Computed values

PET-OMAD-S (machine-learned potential) run on Al2NP (space group P3m1), +2% biaxial strain in the (11-20) plane finished: E(ε) − E(0) = 7.947 meV per atom, mean biaxial stress (tension positive) = 4.108 GPa
PBE+D3(BJ) run on SnPt2Se6 (space group P-3m1), -2.4% uniaxial strain along [1-100] finished: E(ε) − E(0) = 3.846 meV per atom, applied uniaxial stress (σ > 0 for tension) = -2.371 GPa
PET-MAD-S 1.6 (machine-learned potential) run on ordered Hf0.25Ti0.75Si (space group Pm), biaxial ε∥ = -4.5%, (001) plane finished: E(ε) − E(0) = 59.76 meV per atom, mean biaxial stress (tension positive) = -14.38 GPa
r2SCAN run on Hf2Ti2AlN3 (space group P63/mmc), biaxial ε∥ = -2%, (0001) plane (remark: doubtful) finished: E(ε) − E(0) = 13.64 meV per atom
PBE+D3 run on SnSSe (space group P63mc), biaxial ε∥ = -1.5%, (0001) plane finished: E(ε) − E(0) = 4.676 meV per atom, mean biaxial stress (tension positive) = -2.029 GPa
MACE-MPA-0 (machine-learned potential) run on Y2ScInN4 (space group I-4m2), biaxial ε∥ = +3%, (001) plane finished: E(ε) − E(0) = 21.62 meV per atom, mean biaxial stress (tension positive) = 7.845 GPa
MEAM (force field) run on Co5Pd3 (space group Pm), +0.5% biaxial strain in the (100) plane finished: E(ε) − E(0) = 0.687 meV per atom, mean biaxial stress (tension positive) = 1.737 GPa
SevenNet-0 (machine-learned potential) run on ordered CoGe0.4Si0.6 (space group P4/mmm), biaxial ε∥ = +1.5%, (001) plane finished: E(ε) − E(0) = 3.484 meV per atom, mean biaxial stress (tension positive) = 3.324 GPa
PBE run on Ba2TiSnO6 (space group P4/mmm), biaxial ε∥ = -2%, (110) plane finished: E(ε) − E(0) = 11.74 meV per atom, mean biaxial stress (tension positive) = -7.015 GPa
non-SCC DFTB (tight binding) run on α-quartz SiO2 (space group P3121), +2% uniaxial strain along [0001] finished: E(ε) − E(0) = 1.064 meV per atom, applied uniaxial stress (σ > 0 for tension) = 1.364 GPa
AM05 run on AlN, biaxial ε∥ = +1.5%, (0001) plane finished: E(ε) − E(0) = 6.303 meV per atom, mean biaxial stress (tension positive) = 6.296 GPa
PBE run on CdZnW2O8 (space group P2), +1.6% biaxial strain in (100), no Poisson relaxation finished: E(ε) − E(0) = 4.920 meV per atom, mean biaxial stress (tension positive) = 3.799 GPa
PET-OMAD-S (machine-learned potential) run on Ti2NbVN4 (space group Pmmm), -3% biaxial strain in (001), no Poisson relaxation finished: E(ε) − E(0) = 38.62 meV per atom, mean biaxial stress (tension positive) = -23.20 GPa
MACE-MPA-0 (machine-learned potential) run on CoNiGeSi (space group Pm), -1.6% uniaxial strain along [100] finished: E(ε) − E(0) = 1.811 meV per atom, applied uniaxial stress (σ > 0 for tension) = -2.944 GPa
PET-MAD-S 1.6 (machine-learned potential) run on Mg5Cd2O7 (space group I4/mmm), -3% biaxial strain in the (001) plane finished: E(ε) − E(0) = 19.73 meV per atom, mean biaxial stress (tension positive) = -10.72 GPa
SevenNet-l3i5 (machine-learned potential) run on Ti2HfCN2 (space group P3m1), +2% biaxial strain in (0001), no Poisson relaxation finished: E(ε) − E(0) = 15.65 meV per atom, mean biaxial stress (tension positive) = 11.41 GPa